Computed values

We ran r²SCAN on TiAg₂₀Au₁₅ (space group Pmm2, orthorhombic) and found that its theoretical density is 13.70 g/cm³, its energy relative to competing phases is 46 meV per atom, its atomisation energy per atom is 3.21 eV atom⁻¹ and its DOS(EF) is 0.29 per eV per atom.

We ran r²SCAN+rVV10 on Sc₃Hf₂Sb₃ (space group Pnma, orthorhombic) and found that its theoretical density is 7.97 g/cm³, its energy relative to competing phases is 33 meV per atom, its atomisation energy per atom is 5.14 eV atom⁻¹ and its DOS(EF) is 0.45 per eV per atom.

We ran r²SCAN on hafnium germanate (HfGeO₄) (space group I4₁/amd, tetragonal) (no spin) and found that its theoretical density is 7.51 g/cm³ and its atomisation energy per atom is 6.40 eV atom⁻¹.

We ran r²SCAN on TaRu₄Ga₃ (space group I4/mmm, tetragonal) and found that its theoretical density is 11.79 g/cm³, its energy relative to competing phases is -9 meV per atom, its atomisation energy per atom is 5.72 eV atom⁻¹ and its DOS(EF) is 0.46 per eV per atom.

We ran r²SCAN on Y16Hf4N20Br (space group P-4) (no spin) and found that its theoretical density is 6.83 g/cm³, its atomisation energy per atom is 6.36 eV atom⁻¹ and its DOS(EF) is 0.183 per eV per atom.

We ran r²SCAN on CuBS₂ (space group I4̄2d, tetragonal) and found that its theoretical density is 4.09 g/cm³, its energy relative to competing phases is -16 meV per atom and its atomisation energy per atom is 4.44 eV atom⁻¹.

We ran r²SCAN+rVV10 on Ca₃InSn₃ (space group Imm2, orthorhombic) and found that its theoretical density is 4.68 g/cm³, its energy relative to competing phases is 82 meV per atom, its atomisation energy per atom is 3.42 eV atom⁻¹ and its DOS(EF) is 0.38 per eV per atom.

When LaPd5P2 (space group Immm) is calculated with r²SCAN, the theoretical density is 8.99 g/cm³, the energy relative to competing phases is 38 meV per atom, the atomisation energy per atom is 4.73 eV atom⁻¹ and the DOS(EF) is 0.48 per eV per atom.

We ran r²SCAN on Ta3Re (space group Fm-3m) and found that its theoretical density is 17.90 g/cm³, its energy relative to competing phases is 59 meV per atom, its atomisation energy per atom is 8.10 eV atom⁻¹ and its DOS(EF) is 0.74 per eV per atom.

When Hf₂ZnN (space group Cmcm, orthorhombic) is calculated with r²SCAN, the theoretical density is 12.13 g/cm³, the energy relative to competing phases is 40 meV per atom, the atomisation energy per atom is 5.89 eV atom⁻¹ and the DOS(EF) is 0.39 per eV per atom.

We ran r²SCAN on KCd₂Zn₂P₃ (space group R3̄m, rhombohedral) and found that its theoretical density is 4.52 g/cm³, its energy relative to competing phases is -6 meV per atom and its atomisation energy per atom is 2.38 eV atom⁻¹.

We ran r²SCAN+U on Ni₄Ta₂O₉ (space group P3̄c1, trigonal) and found that its theoretical density is 7.73 g/cm³ and its energy relative to competing phases is 17 meV per atom.